Calculated properties

Q: What does HSE06 give for a complex of carbon at the oxygen position and a vacancy on the oxygen sublattice in sapphire (alumina) (net spin 0 μB at charge 0 and 1 μB at charge -1) (remark: a lower electronic state was found; such values missed their lab check)?
A: The E(q = 0, Req of q = -1) − E(q = 0, Req of q = 0) is 1.37 eV, the dimensionless Huang–Rhys coupling constant S for the defect relaxing in charge state 0 from its charge -1 geometry is 25, the effective phonon energy at charge 0, 0/-1 configuration coordinate is 46 meV, the E(q = -1, Req of q = 0) − E(q = -1, Req of q = -1) is 1.43 eV, the dimensionless Huang–Rhys coupling constant S for the defect relaxing in charge state -1 from its charge 0 geometry is 27 and the effective phonon energy at charge -1, 0/-1 configuration coordinate is 45 meV.

Q: What does HSE06 give for Sc on Hf's site next to interstitial Cu in monoclinic HfO2 in P21/c (net spin 1 μB at charge +1 and 0 μB at charge 0) (remark: such values missed their lab check)?
A: The E(q = +1, Req of q = 0) − E(q = +1, Req of q = +1) is 1.68 eV, the dimensionless Huang–Rhys coupling constant S for the defect relaxing in charge state +1 from its charge 0 geometry is 65, the effective phonon energy at charge +1, +1/0 configuration coordinate is 23 meV, the E(q = 0, Req of q = +1) − E(q = 0, Req of q = 0) is 1.40 eV, the dimensionless Huang–Rhys coupling constant S for the defect relaxing in charge state 0 from its charge +1 geometry is 61 and the effective phonon energy at charge 0, +1/0 configuration coordinate is 19 meV.

Task: estimate the HSE06 result for As on Ga's site in CuAu-I ordered InGaAs2 in P-4m2 (net spin 1 μB at charge +1 and 0 μB at charge 0) (remark: such values missed their lab check).
Answer: E(q = +1, Req of q = 0) − E(q = +1, Req of q = +1) 0.13 eV, dimensionless Huang–Rhys coupling constant S for the defect relaxing in charge state +1 from its charge 0 geometry 8.4, effective phonon energy at charge +1, +1/0 configuration coordinate 14 meV, E(q = 0, Req of q = +1) − E(q = 0, Req of q = 0) 0.12 eV, dimensionless Huang–Rhys coupling constant S for the defect relaxing in charge state 0 from its charge +1 geometry 8.2 and effective phonon energy at charge 0, +1/0 configuration coordinate 14 meV

Task: estimate the DD-r²SCAN result for titanium at the magnesium position in periclase (magnesium oxide) (net spin 1 μB at charge +1 and 2 μB at charge 0) (remark: such values missed their lab check).
Answer: E(q = +1, Req of q = 0) − E(q = +1, Req of q = +1) 1.39 eV, dimensionless Huang–Rhys coupling constant S for the defect relaxing in charge state +1 from its charge 0 geometry 17, effective phonon energy at charge +1, +1/0 configuration coordinate 79 meV, E(q = 0, Req of q = +1) − E(q = 0, Req of q = 0) 1.39 eV, dimensionless Huang–Rhys coupling constant S for the defect relaxing in charge state 0 from its charge +1 geometry 17 and effective phonon energy at charge 0, +1/0 configuration coordinate 77 meV

Q: What does HSE06 give for vanadium (V, which isn't a vacancy) on Ga's site in zinc-blende GaP in F-43m (net spin 2 μB at charge 0 and 3 μB at charge -1) (remark: such values missed their lab check)?
A: The E(q = 0, Req of q = -1) − E(q = 0, Req of q = 0) is 0.20 eV, the dimensionless Huang–Rhys coupling constant S for the defect relaxing in charge state 0 from its charge -1 geometry is 9.8, the effective phonon energy at charge 0, 0/-1 configuration coordinate is 19 meV, the E(q = -1, Req of q = 0) − E(q = -1, Req of q = -1) is 0.18 eV, the dimensionless Huang–Rhys coupling constant S for the defect relaxing in charge state -1 from its charge 0 geometry is 9.3 and the effective phonon energy at charge -1, 0/-1 configuration coordinate is 18 meV.

Q: What does HSE06 give for aluminum at the germanium position in alpha-quartz germanium dioxide in P3_121 (net spin 2 μB at charge +1 and 1 μB at charge 0, in a metastable form at charge +1) (remark: from an extrapolated curve; such values missed their lab check)?
A: The E(q = +1, Req of q = 0) − E(q = +1, Req of q = +1) is 0.83 eV and the dimensionless Huang–Rhys coupling constant S for the defect relaxing in charge state +1 from its charge 0 geometry is 23.

Q: What does r2SCAN give for a complex of oxygen at the nitrogen position and hydrogen at an interstitial site in beta-silicon nitride (on the N site with 3 Si neighbours at a mean 1.73 Å, net spin 0 μB at charge +2 and 1 μB at charge +1) (remark: one charge is never the lowest (negative U); the pair isn't bound at some charges; from an extrapolated curve; such values missed their lab check)?
A: The E(q = +1, Req of q = +2) − E(q = +1, Req of q = +1) is 1.88 eV and the dimensionless Huang–Rhys coupling constant S for the defect relaxing in charge state +1 from its charge +2 geometry is 43.

Q: What does r2SCAN give for arsenic at the nitrogen position in wurtzite aluminum nitride in P6_3mc (net spin 1 μB at charge +3 and 2 μB at charge +2) (remark: the spin is unsure; a lower electronic state was found; one charge would lose its carrier to a band; such values missed their lab check)?
A: The E(q = +3, Req of q = +2) − E(q = +3, Req of q = +3) is 0.60 eV and the E(q = +2, Req of q = +3) − E(q = +2, Req of q = +2) is 2.66 eV.

Q: What does HSE06 give for a complex of substitutional carbon and chlorine at an interstitial site in silicon-I (net spin 0 μB at charge +1 and 1 μB at charge 0) (remark: from an extrapolated curve; such values missed their lab check)?
A: The E(q = 0, Req of q = +1) − E(q = 0, Req of q = 0) is 0.13 eV and the dimensionless Huang–Rhys coupling constant S for the defect relaxing in charge state 0 from its charge +1 geometry is 5.7.

Q: What does HSE06 give for a complex of germanium at the silicon position and a vacancy on the silicon sublattice in 4H-silicon carbide in P6_3mc (on the hexagonal site of Si and the hexagonal site of Si, net spin 3 μB at charge -1 and 2 μB at charge -2, in a metastable form at charge -2) (remark: the spin is unsure; the pair isn't bound at some charges; such values missed their lab check)?
A: The E(q = -1, Req of q = -2) − E(q = -1, Req of q = -1) is 0.35 eV, the dimensionless Huang–Rhys coupling constant S for the defect relaxing in charge state -1 from its charge -2 geometry is 5.2, the effective phonon energy at charge -1, -1/-2 configuration coordinate is 58 meV, the E(q = -2, Req of q = -1) − E(q = -2, Req of q = -2) is 0.35 eV, the dimensionless Huang–Rhys coupling constant S for the defect relaxing in charge state -2 from its charge -1 geometry is 5.0 and the effective phonon energy at charge -2, -1/-2 configuration coordinate is 61 meV.

Q: What does r2SCAN give for a vacancy of B in h-BN in P63/mmc (net spin 1 μB at charge -2 and 0 μB at charge -3, in a metastable form at charge -3) (remark: an unsure charge correction; such values missed their lab check)?
A: The E(q = -2, Req of q = -3) − E(q = -2, Req of q = -2) is 0.67 eV, the dimensionless Huang–Rhys coupling constant S for the defect relaxing in charge state -2 from its charge -3 geometry is 19, the effective phonon energy at charge -2, -2/-3 configuration coordinate is 29 meV, the E(q = -3, Req of q = -2) − E(q = -3, Req of q = -3) is 0.54 eV, the dimensionless Huang–Rhys coupling constant S for the defect relaxing in charge state -3 from its charge -2 geometry is 16 and the effective phonon energy at charge -3, -2/-3 configuration coordinate is 28 meV.

Task: estimate the DD-r²SCAN result for nickel at the tin position in rutile tin dioxide (net spin 1 μB at charge +1 and 0 μB at charge 0) (remark: a lower electronic state was found; such values missed their lab check).
Answer: E(q = +1, Req of q = 0) − E(q = +1, Req of q = +1) 1.04 eV, dimensionless Huang–Rhys coupling constant S for the defect relaxing in charge state +1 from its charge 0 geometry 31, effective phonon energy at charge +1, +1/0 configuration coordinate 27 meV, E(q = 0, Req of q = +1) − E(q = 0, Req of q = 0) 1.15 eV, dimensionless Huang–Rhys coupling constant S for the defect relaxing in charge state 0 from its charge +1 geometry 31 and effective phonon energy at charge 0, +1/0 configuration coordinate 32 meV

Q: What does r2SCAN give for a complex of gallium at the indium position and a vacancy on the indium sublattice in bixbyite indium oxide in Ia-3 (on the In site with 6 O neighbours at a mean 2.19 Å and the In site with 6 O neighbours at a mean 2.19 Å, net spin 0 μB at charge -1 and 1 μB at charge -2, in a metastable form at charge -1) (remark: a lower electronic state was found; one charge is never the lowest (negative U); from an extrapolated curve; such values missed their lab check)?
A: The E(q = -2, Req of q = -1) − E(q = -2, Req of q = -2) is 3.04 eV.

Q: What does DD-r²SCAN give for an arsenic self-interstitial in zincblende gallium arsenide (net spin 0 μB at charge +1 and 1 μB at charge 0, in a metastable form at charge 0) (remark: such values missed their lab check)?
A: The E(q = +1, Req of q = 0) − E(q = +1, Req of q = +1) is 0.76 eV.

Q: What does HISS give for gold at the zinc position in sphalerite (zinc sulfide) (net spin 2 μB at charge +1 and 1 μB at charge 0) (remark: such values missed their lab check)?
A: The E(q = +1, Req of q = 0) − E(q = +1, Req of q = +1) is 0.28 eV, the dimensionless Huang–Rhys coupling constant S for the defect relaxing in charge state +1 from its charge 0 geometry is 12, the effective phonon energy at charge +1, +1/0 configuration coordinate is 19 meV, the E(q = 0, Req of q = +1) − E(q = 0, Req of q = 0) is 0.31 eV, the dimensionless Huang–Rhys coupling constant S for the defect relaxing in charge state 0 from its charge +1 geometry is 12 and the effective phonon energy at charge 0, +1/0 configuration coordinate is 21 meV.

Task: estimate the HISS result for Ti on Y's site in cubic Y2O3 in Ia-3 (on the Y site with 6 O neighbours at a mean 2.28 Å, net spin 0 μB at charge +1 and 1 μB at charge 0) (remark: such values missed their lab check).
Answer: E(q = +1, Req of q = 0) − E(q = +1, Req of q = +1) 1.37 eV, dimensionless Huang–Rhys coupling constant S for the defect relaxing in charge state +1 from its charge 0 geometry 22, effective phonon energy at charge +1, +1/0 configuration coordinate 61 meV, E(q = 0, Req of q = +1) − E(q = 0, Req of q = 0) 1.38 eV, dimensionless Huang–Rhys coupling constant S for the defect relaxing in charge state 0 from its charge +1 geometry 23 and effective phonon energy at charge 0, +1/0 configuration coordinate 56 meV